- reduced-density amorphous InGaZnO$_{4}$ (ρ = 5.24 g cm⁻³), Ga atom (neighbours O at 1.83, 1.85 and 1.90 Å; H at 1.60 Å; nearest metal Zn at 3.13 Å; 1.6 Å from the defect) at an O vacancy holding one H (charge +1; as H on metal; the missing O was bonded to 2 In, 1 Ga and 1 Zn; nearest metals Ga at 1.8 Å, Zn at 2.0 Å, In at 2.5 Å, In at 3.1 Å and In at 3.7 Å): HSE06 on r2SCAN geometries (remark: such values missed their lab check; a learned potential made the glass) ⁷¹Ga quadrupolar coupling constant C_Q -19.8 MHz, quadrupolar asymmetry 0.80